Task: estimate the LDA result for GeSi$_{3}$ [P2/m].
Answer: transverse speed of sound in a polycrystal 4.348 km/s and elastic Debye temperature 526.0 K

Task: estimate the r2SCAN result for ZrTi3NbN5 [I4mm] (-1.2% biaxial strain in the (001) plane).
Answer: density of states within about 0.2 eV of the Fermi level 0.352 states/eV per atom and mean in-plane stress, positive in tension -8.789 GPa

Q: What does PBEsol give for the Mg-Lu-In-Tl compound MgLuIn$_{3}$Tl$_{3}$ [P$\bar{4}$m2] (+1% biaxial strain in the (001) plane)?
A: The strain normal to the (001) plane is -1.690 %.

Q: What does LDA give for the Sr-Au compound SrAu$_{5}$ [P6/mmm] (+1.5% uniaxial strain along [0001])?
A: The lowest optical phonon at the zone centre (negative if imaginary) is 42.42 cm⁻¹.

Task: estimate the MACE-MPA-0+D3(BJ) (machine-learned potential) result for Hf3SiO8 [P-43m].
Answer: shear modulus (Hill average) 94.52 GPa, Young's modulus (Hill average) 251.3 GPa, elastic constant C11 411.5 GPa, elastic constant C12 163.1 GPa, elastic constant C44 78.66 GPa and Poisson's ratio (Hill average) 0.330

Task: estimate the PBEsol result for CSi$_{3}$O$_{8}$ [C2].
Answer: volume 11.8 Å³ per atom

Task: estimate the PBE result for In$_{3}$AlP$_{2}$N$_{2}$ [Imm2].
Answer: density 4.875 g/cm³, mean distance to the nearest neighbour 2.194 Å, lattice constant a 7.606 Å, lattice constant b 7.641 Å and lattice constant c 10.82 Å

Task: estimate the PBEsol result for the Mn-Co compound MnCo$_{3}$ [P$\bar{6}$m2] (remark: doubtful).
Answer: lowest optical phonon at the zone centre (negative if imaginary) 133.8 cm⁻¹

Task: estimate the LAK result for Rh$_{2}$CdGe$_{3}$ (rhodium cadmium germanide) [Fmm2].
Answer: density of states within about 0.2 eV of the Fermi level 0.399 states/eV per atom

Task: estimate the SevenNet-0 (machine-learned potential) result for Ti$_{6}$GaBSb [P$\bar{6}$].
Answer: formation energy -0.56 eV per atom

Q: What does PW91+SOC give for the Nb-Ag compound NbAg [Cmmm] (on the lattice of MoAg)?
A: The density of states within about 0.2 eV of the Fermi level is 0.848 states/eV per atom and the mean Fermi velocity is 5.545 10⁵ m/s.

Q: What does HSE06 give for ZnSn$_{5}$Se$_{6}$ (zinc tin selenide) [Cmm2]?
A: The computed band gap is 0.00 eV.

Q: What does r2SCAN give for TaWMo$_{2}$P$_{4}$ (tantalum tungsten molybdenum phosphide) [Amm2] (+1% biaxial strain in the (001) plane)?
A: The longest distance from P to its first shell of neighbours is 2.519 Å and the strain normal to the (001) plane is -0.783 %.

Q: What does rVV10 give for Ge$_{2}$SbInSe$_{5}$ [P3m1] (remark: doubtful)?
A: The electron effective mass is 0.35 electron masses.

Task: estimate the HSE06@PBE result for SnGeO$_{2}$ [Cmc2$_{1}$].
Answer: computed band gap 2.35 eV

Task: estimate the MACE-MPA-0 (machine-learned potential) result for Ir$_{3}$NiSi$_{4}$ (iridium nickel silicide) [R3].
Answer: elastic constant C44 70.71 GPa

Task: estimate the PBEsol result for ZrSiC$_{2}$ [R3m].
Answer: density 4.528 g/cm³, mean distance to the nearest neighbour 1.970 Å, lattice constant a 3.285 Å, lattice constant c 16.87 Å and mean distance from the Zr site to its 4 nearest neighbours 2.143 Å

Q: What does PBE+U give for CsPtNiF6 [Imma]?
A: The formation energy is -2.18 eV per atom.

Q: What does PBE give for chromium nitride [I4/mmm] (remark: doubtful)?
A: The density of states within about 0.4 eV of the Fermi level is 0.554 states/eV per atom.

Task: estimate the PBE result for ferroelectric orthorhombic hafnium oxide.
Answer: static dielectric constant 23.4
Experiment gives HfO2 (orthorhombic ferroelectric, Pca21) a static permittivity of 30 (approximate value, polycrystalline film).

Task: estimate the r2SCAN result for InGaSb$_{2}$N$_{4}$ [Pm] (on the lattice of InGaAl2N4).
Answer: mean distance to the nearest neighbour 1.950 Å and mean distance from the Sb site to its 4 nearest neighbours 2.138 Å

Task: estimate the HSE06 result for zinc-blende InP [F-43m].
Answer: computed band gap 1.03 eV
Measurements on it find a band gap of 1.42 eV (zincblende, 0 K).

Task: estimate the PBEsol result for a two-dimensional (2D) nanosheet of Mo$_{2}$S$_{3}$Se (-0.75% uniaxial strain along a shortest lattice vector).
Answer: hole mass (harmonic mean over directions) 0.614 m_e, energy relative to the unstrained cell 0.760 meV/atom and uniaxial stress, positive in tension -0.995 N/m

Q: What does PBEsol give for CsRbAg4I6 [Amm2] (-2.4% uniaxial strain along [010])?
A: The hole mass (harmonic mean over directions) is 0.645 m_e, the energy relative to the unstrained cell is 0.741 meV/atom and the uniaxial stress, positive in tension is -0.255 GPa.

Q: What does PBE give for ScBN$_{2}$ [P3m1] (remark: doubtful)?
A: The electron effective mass is 0.93 electron masses.

Task: estimate the PBE result for InGa$_{2}$Al$_{3}$Sb$_{6}$ (indium gallium aluminum antimonide) [P31m].
Answer: bulk modulus 46 GPa

Task: estimate the SevenNet-l3i5 (machine-learned potential) result for the Ta-Ti-Nb-Cu compound TaTiNb$_{2}$Cu$_{4}$ [P4mm] (at 8 GPa).
Answer: volume 14.3 Å³ per atom

Task: estimate the r2SCAN+D3(BJ) result for HfNbCN [P2$_{1}$/m].
Answer: density of states within about 0.4 eV of the Fermi level 0.315 states/eV per atom and energy relative to the R3m order -8.194 meV/atom

Q: What does PBEsol give for HfTiN (hafnium titanium nitride) [Cmmm] (-2.4% uniaxial strain along [010])?
A: The density of states within about 0.2 eV of the Fermi level is 0.442 states/eV per atom, the energy relative to the unstrained cell is 10.24 meV/atom and the uniaxial stress, positive in tension is -10.21 GPa.

Task: estimate the GFN1-xTB (tight binding) result for GeSi$_{2}$N$_{4}$ [Cc] (-3% uniaxial strain along [001]).
Answer: energy relative to the unstrained cell 9.114 meV/atom and uniaxial stress, positive in tension -8.968 GPa

Q: What does SevenNet-l3i5+D3(BJ) (machine-learned potential) give for Cd$_{5}$HgZn$_{2}$Se$_{8}$ (cadmium mercury zinc selenide) [P3m1]?
A: The bulk modulus is 51 GPa.

Task: estimate the PET-OMat-S (machine-learned potential) result for ScGa$_{2}$N$_{3}$ (scandium gallium nitride) [P3m1].
Answer: formation energy -0.84 eV per atom